Calculations on SbBiSe2Te in R3m, rhombohedral with r2SCAN+D3(BJ) yield a hole eff. mass (directional harmonic avg.) of 0.374 m_e, a G_Hill of 20.55 GPa, an aggregate Young's modulus Y (VRH) of 51.09 GPa, a single-crystal elastic constant C11 of 83.02 GPa and a single-crystal elastic constant C12 of 22.95 GPa.
Calculations on indium aluminum tin oxide (InAlSn2O6) in R3, rhombohedral (-1% (0001) biaxial strain) with LDA yield a hole eff. mass (directional harmonic avg.) of 2.283 m_e.
With RPBE, we obtain for AgBF4 in Cmcm, orthorhombic (remark: doubtful) a hole eff. mass (directional harmonic avg.) of 4.912 m_e.
Calculations on AuBr in P42/ncm with GLLB-SC yield a hole eff. mass (directional harmonic avg.) of 0.742 m_e.
Calculations on KYHf2O6 in Fm-3m (on the lattice of KLaHf2O6) with r²SCAN (remark: doubtful) yield a hole eff. mass (directional harmonic avg.) of 1.301 m_e.
With TASK, we obtain for aluminum gallium nitride (AlGa2N3) in Cc, monoclinic (uniaxial [100] strain of -1%) a hole eff. mass (directional harmonic avg.) of 0.579 m_e.
With AM05, we obtain for TiSn2SiO8 in P3m1, trigonal a hole eff. mass (directional harmonic avg.) of 3.059 m_e.
With GGA-PBEsol, we obtain for cesium rubidium zirconium iodide (CsRbZrI6) in F-43m, cubic (remark: doubtful) a hole eff. mass (directional harmonic avg.) of 0.782 m_e.
Calculations on thortveitite-type Zn2V2O7 with r²SCAN (remark: doubtful) yield a hole eff. mass (directional harmonic avg.) of 2.394 m_e.
With r²SCAN, we obtain for Rb2KInF6 in Fm-3m (+3.6% biaxial strain in the (001) plane, other dimensions held) a hole eff. mass (directional harmonic avg.) of 2.529 m_e, an E_strained − E_unstrained of 11.50 meV/atom and a mean in-plane stress σ∥ (positive = tensile) of 2.833 GPa.
Calculations on hafnium zirconium oxide (HfZrO4) in P-4m2, tetragonal (+3% strain along [110], no Poisson relaxation) with GGA-PBE (remark: doubtful) yield a hole eff. mass (directional harmonic avg.) of 1.465 m_e.
Calculations on Pb6SeTe5 in C2/m, monoclinic (-1.2% (100) biaxial strain) with GGA-PBEsol yield a hole eff. mass (directional harmonic avg.) of 0.119 m_e.
With GGA-PBE, we obtain for LaScNb2O8 in I-4 (-3% uniaxial strain along [001]) a hole eff. mass (directional harmonic avg.) of 1.685 m_e.
Calculations on antifluorite Be2C (uniaxial [111] strain of -0.75%) with WC yield a hole eff. mass (directional harmonic avg.) of 0.314 m_e.
Calculations on LuNbP2I2 in Pm, monoclinic (+3% (100) biaxial strain) with LDA (remark: doubtful) yield a hole eff. mass (directional harmonic avg.) of 1.793 m_e.
Calculations on Rb3CsCl3I in Pm-3m (+2% uniaxial strain along [110], other dimensions held) with GGA-PBE yield a hole eff. mass (directional harmonic avg.) of 1.531 m_e, an E_strained − E_unstrained of 0.848 meV/atom and an applied uniaxial stress (σ > 0 for tension) of 0.376 GPa.
Calculations on Mg2SnGeN4 in Pc, monoclinic (+2% (001) biaxial strain) with mBJ yield a hole eff. mass (directional harmonic avg.) of 0.779 m_e.
With LDA, we obtain for tin zirconium sulfide (SnZrS4) in P-3m1, trigonal a hole eff. mass (directional harmonic avg.) of 0.644 m_e.
Calculations on indium aluminum oxide (InAlO3) in R3m, rhombohedral with WC (remark: doubtful) yield a hole eff. mass (directional harmonic avg.) of 1.493 m_e.
With GLLB-SC, we obtain for TiO2 in Fd-3m (at 1.5 GPa) (remark: doubtful) a hole eff. mass (directional harmonic avg.) of 1.615 m_e. Experimentally, TiO2 (anatase, I41/amd) at ambient pressure has a hole mass of 0.8 m_e (298 K).
With GLLB-SC, we obtain for Hg2ZnTe3 in C2 (remark: doubtful) a hole eff. mass (directional harmonic avg.) of 0.555 m_e.
Calculations on CSiO4 in I41md, tetragonal (uniaxial [110] strain of -1.2%) with GGA-PBEsol yield a hole eff. mass (directional harmonic avg.) of 1.997 m_e, an E_strained − E_unstrained of 0.440 meV/atom and an applied uniaxial stress (σ > 0 for tension) of -1.064 GPa.
Calculations on red lead (Pb3O4) (uniaxial [100] strain of +2%) with GGA-PBEsol yield a hole eff. mass (directional harmonic avg.) of 1.094 m_e, an E_strained − E_unstrained of 0.004 meV/atom and an applied uniaxial stress (σ > 0 for tension) of -0.023 GPa.
With GGA-PBE, we obtain for κ-Al2O3 (+2.4% (010) biaxial strain) (remark: doubtful) a hole eff. mass (directional harmonic avg.) of 2.494 m_e.
Calculations on In4AlP5 in Imm2 (at 2 GPa) with GLLB-SC yield a hole eff. mass (directional harmonic avg.) of 0.245 m_e.
With r²SCAN, we obtain for indium gallium aluminum oxide (In2GaAlO6) in Cm, monoclinic (-1.2% (100) biaxial strain) (remark: doubtful) a hole eff. mass (directional harmonic avg.) of 4.437 m_e.
With GGA-PBE, we obtain for Pb2ZrSnO6 in P4/mmm (remark: doubtful) a hole eff. mass (directional harmonic avg.) of 1.587 m_e.
With GGA-PBEsol, we obtain for indium aluminum antimonide (InAl2Sb3) in P3m1, trigonal (under 1.5 GPa pressure) a hole eff. mass (directional harmonic avg.) of 0.132 m_e.
Calculations on Ag3AsO3 in R3c, rhombohedral (+2% (0001) biaxial strain) with AM05 yield a hole eff. mass (directional harmonic avg.) of 1.170 m_e.
Calculations on Ge2SSe in Pmn21, orthorhombic (-1% (010) biaxial strain) with LDA yield a hole eff. mass (directional harmonic avg.) of 0.263 m_e.
Calculations on barium bismuth tantalum oxide (Ba2BiTaO6) in Amm2, orthorhombic with GGA-PBE (remark: doubtful) yield a hole eff. mass (directional harmonic avg.) of 0.251 m_e.
Calculations on GeSi3O8 in P2/m, monoclinic (-1% (001) biaxial strain) with GLLB-SC yield a hole eff. mass (directional harmonic avg.) of 1.513 m_e.